DFT results

A (100)-oriented film of Ga2 V1 Zn1 (ca. 9 Å thick) was studied in hybrid DFT (HSE06) (remark: doubtful), where its work function φ equals 4.25 eV.

Within RS-DDH, a cobalt substitutional on bismuth in tetragonal scheelite BiVO₄ (on 1 of 4 sublattice sites) is found to have a computed maximum gap around the Fermi energy of 1.890 eV, a computed occupied-unoccupied gap of 1.890 eV, a M_tot per cell of 4 Bohr magnetons and a largest local magnetic moment (spin contribution) of 3.027 Bohr magnetons.